Computed values

Formula	Symmetry	Case	Functional	Remark	top zone-centre optical mode [cm^-1]
Ni₄SnSiO₈	F-43m	under 2 GPa pressure	rigid-ion Morse (force field)	without LO-TO splitting	932
TaIrCu	Cmcm	-	PBEsol	without LO-TO splitting	274
MgZn2In2O6	R3m	+1% biaxial strain in the (11-20) plane	PBEsol	without LO-TO splitting	698
In3Au4Zn	P4/mmm	-	PBEsol	without LO-TO splitting	145
MoRu₂Ni₂	I4mm	+4.5% shear, axes [001] and [110]	PBEsol	without LO-TO splitting	264
RbK₅P₂	P3m1	under biaxial strain of -0.75% in the (0001) plane	r2SCAN	without LO-TO splitting	173
Cs₃Sc₂AlSb₃H₃	R3	-	PET-MAD-S 1.6+D3(BJ) (machine-learned potential)	without LO-TO splitting	1672
CsLuO₂	P6₃/mmc	using the RbLuO₂ cell parameters	PET-OMAD-S (machine-learned potential)	without LO-TO splitting	484
MnAgF6	R-3	-	r2SCAN	without LO-TO splitting	599
CdPbTe₂	R3m	-	r2SCAN	without LO-TO splitting	147
Cd₅SSe₃Te	R3m	-	Stillinger-Weber (force field)	without LO-TO splitting	351
TaAu	P4/nmm	+2.4% strain along [100], no Poisson relaxation	PET-OMAD-S (machine-learned potential)	without LO-TO splitting	167